{"formula": "Pb3MgO4", "sg": "I4mm, No. 107", "xc": "PBE0@PBE", "theoretical band gap [eV]": 3.67}
{"formula": "Zr2SrBaO6", "sg": "P4/mmm, No. 123", "xc": "DFT-HSE06", "theoretical band gap [eV]": 4.78}
{"formula": "MoW3S4Se4", "sg": "P-6m2, No. 187", "xc": "DFT-PBEsol", "theoretical band gap [eV]": 0.54}
{"formula": "ordered InSe0.25S0.75", "sg": "P3m1, No. 156", "xc": "GW (G0W0@PBE)", "theoretical band gap [eV]": 1.29}